Calculated properties

crystal	space group	system	theory	remark	E<sub>vac</sub> − E<sub>CBM</sub> [eV]
BSe	R3m	sheet, 2 layers	rev-vdW-DF2	-	3.29
NaMg<sub>2</sub>AlSe<sub>4</sub>(100) surface	I-42m	film thickness 6.3 Å	PBEsol	-	3.81
K<sub>2</sub>ZrF<sub>6</sub>(110) surface	C2/c	film thickness 11.3 Å	r2SCAN	-	0.93
β-AgGaO<sub>2</sub>(100) surface	-	film thickness 13.6 Å	r2SCAN	-	5.23
Rb2TeCl2Br4	I4/m	(101) surface, 6.1 Å film	SCAN+rVV10	-	3.80
SrBiSe<sub>2</sub>F	-	two-dimensional structure	r2SCAN	doubtful: the cell's symmetry or starting geometry may have kept it from a lower structure	4.37
NaSe(11-20) surface	P6<sub>3</sub>/mmc	film thickness 9.3 Å	PBEsol	-	3.21
Cs<sub>2</sub>TeCl<sub>4</sub>Br<sub>2</sub>(100) surface	I4/mmm	film thickness 7.5 Å	r2SCAN+D4	-	3.73
CaHOAt	C2/m	(010) surface, 8.3 Å film	r2SCAN	-	1.93
Li4SrBi2	R-3m	(11-20) surface, 9.5 Å film	r2SCAN+rVV10	-	2.84
BiAsS3	Pnma	(010) surface, 5.7 Å film	HSE06	-	4.26
ScCuSSe	C2/m	(001) surface, 11.7 Å film	HSEsol	-	3.53
MgCdZnS<sub>3</sub>(10-10) surface	P6<sub>3</sub>mc	film thickness 10.3 Å	EV93	-	3.45
Mg<sub>2</sub>ZrO<sub>4</sub>(010) surface	C2/m	film thickness 5.0 Å	optB86b-vdW	-	3.27
Mg<sub>2</sub>Al<sub>2</sub>Se<sub>3</sub>Te<sub>2</sub>	P-3m1	two-dimensional structure, 2-layer	HSE06+D3	-	2.96
In4GaP5	I-4	(100) surface, 9.1 Å film	HSE06	-	3.18
CdO	P63/mmc	(0001) surface, 4.7 Å film	PBEsol	-	4.85
Ge<sub>3</sub>Si(110) surface	I-42d	film thickness: 11.9 Å, termination: H	PBEsol	-	3.45
Ag<sub>2</sub>HgGeSe<sub>2</sub>Te<sub>2</sub>(110) surface	Fmm2	film thickness 6.1 Å	HSE06	doubtful: the cells may differ in a second way, such as a distortion that only some of them made, so their differences needn't come from the stated change	4.16
beta2-Na2ThF6 (10-10) surface	-	5.2-Å-thick slab	PBEsol	-	1.29
InGaSe<sub>2</sub>	P3m1	two-dimensional structure, 2-layer	LDA	-	4.95
InAl<sub>2</sub>P<sub>3</sub>(010) surface	Cc	film thickness 5.9 Å	r2SCAN	-	4.66
Y2LuScO6	P21/c	(010) surface, 10.9 Å film	HSE06	-	1.71
Bi2Sb2S3Se3	-	neutral S-on-Bi antisite (3-fold site) in a sheet, 30-atom cell	HSE06	doubtful	4.91